| formula | symmetry | theory | remark | E_mix (ref. GeSe2 and GeS2, both Ibam) [meV per atom] |
|---|---|---|---|---|
| GeSeS | Ima2, no. 46 | B3LYP | doubtful: it includes the strain energy of another functional's geometry | 0.070 |
| ordered GeSe0.5S1.5 | Cm, no. 8 | B3LYP | doubtful: it includes the strain energy of another functional's geometry | 0.474 |